First-principles data

We ran PET-OMat-S (machine-learned potential) on Er$_2$CH$_2$ [I-4m2] and found that its elastic stiffness constant C$_{11}$ is 83.14 GPa, its elastic stiffness constant C$_{12}$ is 22.18 GPa, its elastic stiffness constant C$_{13}$ is 35.39 GPa, its elastic stiffness constant C$_{33}$ is 92.92 GPa and its elastic stiffness constant C$_{44}$ is -4.37 GPa.
When Sr$_2$HfSnS$_6$ [P-3m1] is calculated with MACE-MPA-0 (machine-learned potential), the elastic stiffness constant C$_{11}$ is 46.61 GPa, the elastic stiffness constant C$_{12}$ is 58.12 GPa, the elastic stiffness constant C$_{13}$ is 10.95 GPa, the elastic stiffness constant C$_{33}$ is 92.36 GPa and the elastic stiffness constant C$_{44}$ is -31.01 GPa.
When Ag$_2$ZrWS$_6$ [R3] is calculated with MACE-MPA-0 (machine-learned potential), the elastic stiffness constant C$_{11}$ is 85.20 GPa, the elastic stiffness constant C$_{12}$ is 51.96 GPa, the elastic stiffness constant C$_{13}$ is 40.28 GPa, the elastic stiffness constant C$_{33}$ is 96.59 GPa and the elastic stiffness constant C$_{44}$ is 3.13 GPa.
We ran PET-OMat-S (machine-learned potential) on Ru [Im-3m] (remark: doubtful: the cell is unstable against strain in DFT) and found that its elastic stiffness constant C$_{11}$ is -22.91 GPa, its elastic stiffness constant C$_{12}$ is 362.9 GPa and its elastic stiffness constant C$_{44}$ is 141.4 GPa.